Calculated properties

| compound | symmetry | system | theory | remark | result |
|---|---|---|---|---|---|
| Sn3SiC2 | P3m1, no. 156 | +1.2% biaxial strain in the (0001) plane | LDA | - | density of states within about 0.2 eV of the Fermi level 0.310 states/eV per atom |
| Fe2PtNi | Pmmm | - | r2SCAN | - | density of states within about 0.2 eV of the Fermi level 0.622 states/eV per atom; mean Fermi velocity 4.418 10⁵ m/s; spin polarisation near the Fermi level -57.30 %; largest spin moment on one atom 3.077 μB |
| Si3C | Pmn21, no. 31 | - | PBE | - | density of states within about 0.2 eV of the Fermi level 0.127 states/eV per atom |
| Ag2HgSi | F-43m | - | revTPSS | - | density of states within about 0.2 eV of the Fermi level 0.472 states/eV per atom; mean Fermi velocity 7.336 10⁵ m/s |
| BiVSe4 | P3m1, no. 156 | - | r²SCAN+rVV10 | - | density of states within about 0.2 eV of the Fermi level 0.767 states/eV per atom; spin polarisation near the Fermi level 42.09 %; largest spin moment on one atom 1.567 μB |
| WMo | Cmme, no. 67 | +1.6% biaxial strain in the (001) plane | PBEsol | - | density of states within about 0.2 eV of the Fermi level 0.549 states/eV per atom; energy relative to the unstrained cell 11.55 meV/atom; mean in-plane stress, positive in tension 7.186 GPa |
| La2NiGaSb4 | P-4m2, no. 115 | - | PBEsol | - | density of states within about 0.2 eV of the Fermi level 0.371 states/eV per atom |
| CuInPCl | P-6m2, no. 187 | - | revPBE | - | density of states within about 0.2 eV of the Fermi level 0.563 states/eV per atom; mean Fermi velocity 4.402 10⁵ m/s |
| BiNb2SbS4 | P-3m1 | -0.5% biaxial strain in the (0001) plane | PBEsol | - | density of states within about 0.2 eV of the Fermi level 0.248 states/eV per atom |
| AlBAsSb | R3m, no. 160 | - | rev-vdW-DF2 | - | density of states within about 0.2 eV of the Fermi level 0.338 states/eV per atom |
| Hf3ZrN2 | Amm2, no. 38 | -1% biaxial strain in the (001) plane | PBE | - | density of states within about 0.2 eV of the Fermi level 0.437 states/eV per atom; energy relative to the unstrained cell 4.375 meV/atom; mean in-plane stress, positive in tension -4.282 GPa |
| NbW3CN3 | Cm, no. 8 | -3% biaxial strain in the (001) plane | PBE | - | density of states within about 0.2 eV of the Fermi level 0.363 states/eV per atom; energy relative to the unstrained cell 52.87 meV/atom; mean in-plane stress, positive in tension -27.55 GPa |
| Au | Im-3m | - | r²SCAN+rVV10 | - | density of states within about 0.2 eV of the Fermi level 0.270 states/eV per atom; mean Fermi velocity 14.73 10⁵ m/s; elastic constant C11 157.1 GPa; elastic constant C12 166.9 GPa; elastic constant C44 62.10 GPa |
| FeCo2Pt | Pmm2 | +2.4% uniaxial strain along [010], other dimensions held | PBEsol | - | density of states within about 0.2 eV of the Fermi level 0.941 states/eV per atom; spin polarisation near the Fermi level -61.06 %; largest spin moment on one atom 2.737 μB; energy relative to the unstrained cell 8.339 meV/atom; uniaxial stress, positive in tension 9.124 GPa |
| MgAl | Fd-3m, no. 227 | - | PBE | - | density of states within about 0.2 eV of the Fermi level 0.416 states/eV per atom; mean Fermi velocity 10.08 10⁵ m/s |
| Mn3Ni3Sn2 | Pm, no. 6 | -2.4% uniaxial strain along [100] | r2SCAN | - | density of states within about 0.2 eV of the Fermi level 0.520 states/eV per atom; spin polarisation near the Fermi level -8.96 %; largest spin moment on one atom 3.746 μB |
| Ag3Bi | Pm-3m | - | r2SCAN | - | density of states within about 0.2 eV of the Fermi level 0.277 states/eV per atom; mean Fermi velocity 11.40 10⁵ m/s |
| HfCoSi4 | Amm2, no. 38 | - | PW91 | - | density of states within about 0.2 eV of the Fermi level 0.512 states/eV per atom |
| Au2AgIn | Pmm2, no. 25 | +3.6% shear strain between [001] and [100] | WC | - | density of states within about 0.2 eV of the Fermi level 0.260 states/eV per atom; mean Fermi velocity 11.43 10⁵ m/s |
| NbWSe3S | - | isolated sheet, +1.6% biaxial strain in its plane | GFN1-xTB (tight binding) | - | density of states within about 0.2 eV of the Fermi level 0.759 states/eV per atom; energy relative to the unstrained cell 4.238 meV/atom; mean in-plane stress, positive in tension 1.247 N/m |
| L12 NiAu3 | Pm-3m, no. 221 | - | PBE | doubtful | density of states within about 0.2 eV of the Fermi level 0.743 states/eV per atom; mean Fermi velocity 4.100 10⁵ m/s |
| Sn5Si3 | P3m1, no. 156 | - | WC | - | density of states within about 0.2 eV of the Fermi level 0.150 states/eV per atom |
| TlPb2 | P6/mmm | - | LDA | - | density of states within about 0.2 eV of the Fermi level 0.545 states/eV per atom |
| Ag2Al3 | P-3m1, no. 164 | -3% uniaxial strain along [0001] | PBE | - | density of states within about 0.2 eV of the Fermi level 0.354 states/eV per atom; energy relative to the unstrained cell 6.780 meV/atom; uniaxial stress, positive in tension -4.277 GPa |